Simulation summary

With r2SCAN meta-GGA, we obtain for the (11-20) surface of Cd2Hg2STe3 [R3m] (11.2 Å film) an average nearest-neighbor distance ⟨dNN⟩ of 2.692 Å, a film thickness t from the outermost nuclear positions of 9.854 Å and a closest atom–atom distance of 2.476 Å. With DFT (PBEsol), we obtain for Sr₄TiCoO₈ [Cmmm, #65] a density of states within about 0.4 eV of the Fermi energy of 0.320 states/eV per atom, a spin polarization near EF of -71.47 % and a maximum atom-resolved spin moment of 0.700 μ_B.